Simulation summary

r2SCAN predicts that rhombohedral Ni4CuO8 [R-3m] (element: Li) has a mean binding energy of lithium atoms occupying interstitial voids of 3.72 eV atom⁻¹, an average Li intercalation voltage of 3.72 V, a ΔV/V_0 on Li insertion of 1.5 %, a number of Li atoms inserted per formula unit of 1 and an energy above competing phases after full Li insertion of 46 meV per atom.
r2SCAN+U predicts that orthorhombic Mn2NiO6 [Pnnm] (element: Li) has a mean binding energy of lithium atoms occupying interstitial voids of 3.96 eV atom⁻¹, an average Li intercalation voltage of 3.96 V, a ΔV/V_0 on Li insertion of 15.0 %, a number of Li atoms inserted per formula unit of 2 and an energy above competing phases after full Li insertion of 52 meV per atom.
r2SCAN+U gives rhombohedral Mn3NiAgO8 [R-3m] (element: Li) a mean binding energy of lithium atoms occupying interstitial voids of 3.40 eV atom⁻¹, an average Li intercalation voltage of 3.40 V, a ΔV/V_0 on Li insertion of 2.8 %, a number of Li atoms inserted per formula unit of 1 and an energy above competing phases after full Li insertion of 95 meV per atom.
r2SCAN+U predicts that α-strontium manganite [P63/mmc] (element: Li) has a mean binding energy of lithium atoms occupying interstitial voids of 1.51 eV atom⁻¹, an average Li intercalation voltage of 1.51 V, a ΔV/V_0 on Li insertion of 4.9 %, a number of Li atoms inserted per formula unit of 0.25 and an energy above competing phases after full Li insertion of 46 meV per atom.
r2SCAN predicts that rhombohedral SnLi4 [R-3m] (element: Li) has a mean binding energy of lithium atoms occupying interstitial voids of -0.06 eV atom⁻¹, an average Li intercalation voltage of -0.06 V, a ΔV/V_0 on Li insertion of 44.8 %, a number of Li atoms inserted per formula unit of 2 and an energy above competing phases after full Li insertion of 38 meV per atom.
r2SCAN+U gives CuFeF6 [R-3] (element: Li) a mean binding energy of lithium atoms occupying interstitial voids of 4.90 eV atom⁻¹, an average Li intercalation voltage of 4.90 V, a ΔV/V_0 on Li insertion of 8.7 %, a number of Li atoms inserted per formula unit of 1 and an energy above competing phases after full Li insertion of 30 meV per atom.
r2SCAN predicts that epsilon-Ag2V4O11 [C2/m] has a mean binding energy of lithium atoms occupying interstitial voids of 2.52 eV atom⁻¹, a ΔV/V_0 on Li insertion of 2.8 %, an average Li intercalation voltage of 2.52 V, a number of Li atoms inserted per formula unit of 2 and an energy above competing phases after full Li insertion of 92 meV per atom.
r2SCAN+U gives Li2NbV3O8 [P4332] (element: Li) a mean binding energy of lithium atoms occupying interstitial voids of 0.98 eV atom⁻¹, an average Li intercalation voltage of 0.98 V, a ΔV/V_0 on Li insertion of 0.5 %, a number of Li atoms inserted per formula unit of 0.25 and an energy above competing phases after full Li insertion of 35 meV per atom.
r2SCAN+U gives orthorhombic CoAsO4 [Cmcm] (element: Li) a mean binding energy of lithium atoms occupying interstitial voids of 4.26 eV atom⁻¹, an average Li intercalation voltage of 4.26 V, a ΔV/V_0 on Li insertion of 8.5 %, a number of Li atoms inserted per formula unit of 1 and an energy above competing phases after full Li insertion of -26 meV per atom.
r2SCAN+U predicts that orthorhombic nickel chromate (NiCrO4) [Cmcm] (element: Li) has a mean binding energy of lithium atoms occupying interstitial voids of 3.00 eV atom⁻¹, an average Li intercalation voltage of 3.00 V, a ΔV/V_0 on Li insertion of 3.8 %, a number of Li atoms inserted per formula unit of 1 and an energy above competing phases after full Li insertion of 70 meV per atom.
r2SCAN+U gives orthorhombic manganese dioxide (MnO2) [Pnnm] (element: Li) a mean binding energy of lithium atoms occupying interstitial voids of 3.43 eV atom⁻¹, an average Li intercalation voltage of 3.43 V, a ΔV/V_0 on Li insertion of 7.2 %, a number of Li atoms inserted per formula unit of 0.33 and an energy above competing phases after full Li insertion of 26 meV per atom.
r2SCAN gives monoclinic MoCa2O4 [C2/m] (element: Li) a mean binding energy of lithium atoms occupying interstitial voids of 1.14 eV atom⁻¹, an average Li intercalation voltage of 1.14 V, a ΔV/V_0 on Li insertion of -3.6 %, a number of Li atoms inserted per formula unit of 1 and an energy above competing phases after full Li insertion of 139 meV per atom.
r2SCAN+U+rVV10 gives VO(AsO4) [P4/n] (element: Li) a mean binding energy of lithium atoms occupying interstitial voids of 3.56 eV atom⁻¹, an average Li intercalation voltage of 3.56 V, a ΔV/V_0 on Li insertion of 13.2 %, a number of Li atoms inserted per formula unit of 1 and an energy above competing phases after full Li insertion of 35 meV per atom.
r2SCAN+U gives monoclinic V2MnO7 [C2] (element: Li) a mean binding energy of lithium atoms occupying interstitial voids of 4.14 eV atom⁻¹, an average Li intercalation voltage of 4.14 V, a ΔV/V_0 on Li insertion of 7.7 %, a number of Li atoms inserted per formula unit of 1 and an energy above competing phases after full Li insertion of -7 meV per atom.
r2SCAN+U gives rhombohedral MnNiF6 [R-3] (element: Li) a mean binding energy of lithium atoms occupying interstitial voids of 4.42 eV atom⁻¹, an average Li intercalation voltage of 4.42 V, a ΔV/V_0 on Li insertion of 10.9 %, a number of Li atoms inserted per formula unit of 1 and an energy above competing phases after full Li insertion of 53 meV per atom.
r2SCAN+U gives Y2Cr3O12 [R32] (element: Li) a mean binding energy of lithium atoms occupying interstitial voids of 3.00 eV atom⁻¹, an average Li intercalation voltage of 3.00 V, a ΔV/V_0 on Li insertion of -25.4 %, a number of Li atoms inserted per formula unit of 3 and an energy above competing phases after full Li insertion of 103 meV per atom.
r2SCAN+U gives AgCuMnO4 [P2/m] (element: Li) a mean binding energy of lithium atoms occupying interstitial voids of 2.65 eV atom⁻¹, an average Li intercalation voltage of 2.65 V, a ΔV/V_0 on Li insertion of -6.2 %, a number of Li atoms inserted per formula unit of 1 and an energy above competing phases after full Li insertion of 169 meV per atom.
r2SCAN gives monoclinic chromium dioxide (CrO2) [C2/m] (element: Li) a mean binding energy of Li in the voids of 3.53 eV per atom, a mean voltage on filling with Li of 3.53 V, a swelling on filling with Li of 3.1 %, an energy above rivals once filled with Li of 14 meV per atom and a mean voltage of filling it with Li of 3.53 V.
r2SCAN+U predicts that orthorhombic iron tetrafluoride (FeF4) [Fdd2] (element: Li) has a mean binding energy of Li in the voids of 6.57 eV per atom, a mean voltage on filling with Li of 6.57 V, a swelling on filling with Li of 7.0 %, an energy above rivals once filled with Li of -2 meV per atom and a mean voltage of filling it with Li of 6.57 V.
r2SCAN+U+rVV10 predicts that alpha-VO(SO4) [P4/n] has a mean binding energy of Li in the voids of 2.44 eV per atom, a swelling on filling with Li of 8.4 %, a mean voltage on filling with Li of 2.44 V, an energy above rivals once filled with Li of 123 meV per atom, a capacity on filling it with Li of 158 mAh/g and a mean voltage of filling it with Li of 2.44 V.
r2SCANh gives tetragonal manganese tetrafluoride (MnF4) [I41md] (element: Li) a mean binding energy of Li in the voids of 5.48 eV per atom, a mean voltage on filling with Li of 5.48 V, a swelling on filling with Li of 11.2 %, a Li atoms taken up per formula unit of 0.5, a theoretical band gap once filled with Li of 2.73 eV and a mean voltage of filling it with Li of 5.48 V.
r2SCAN+U gives monoclinic copper dichromate (CuCr2O7) [P21] (element: Li) a mean binding energy of lithium atoms occupying interstitial voids of 3.86 eV atom⁻¹, an average Li intercalation voltage of 3.86 V, a ΔV/V_0 on Li insertion of 5.8 %, a number of Li atoms inserted per formula unit of 1 and an energy above competing phases after full Li insertion of 42 meV per atom.
r2SCAN predicts that triclinic aluminum vanadate (AlVO4) [P-1] (element: Li) has a mean binding energy of lithium atoms occupying interstitial voids of 1.75 eV atom⁻¹, an average Li intercalation voltage of 1.75 V, a ΔV/V_0 on Li insertion of -0.6 %, a number of Li atoms inserted per formula unit of 0.33 and an energy above competing phases after full Li insertion of 66 meV per atom.
r2SCAN gives monoclinic Cu3YO6 [C2/m] (element: Li) a mean binding energy of lithium atoms occupying interstitial voids of 3.62 eV atom⁻¹, an average Li intercalation voltage of 3.62 V, a ΔV/V_0 on Li insertion of 1.7 %, a number of Li atoms inserted per formula unit of 1 and an energy above competing phases after full Li insertion of 121 meV per atom.